Calculated properties

formula & symmetry & theory & volume [Å³ per atom] \\
\hline
ruthenium monoboride (RuB) & P6$_3$/mmc, hexagonal & mBEEF & 9.9 \\
InAsO4 & Cmcm & DFT-r2SCAN & 13.2 \\
germanium(IV) selenide (GeSe$_2$) & C222, orthorhombic & SCAN+rVV10 & 26.1 \\
Heusler TiNi$_2$In & - & PET-OMat-S (machine-learned potential) & 14.3 \\